hafnium cobalt phosphide Hf₃Co₆P₅ (Pmmn, no. 59) | r2SCAN | spin contribution to the total magnetic moment with SOC 0.83 μB per formula unit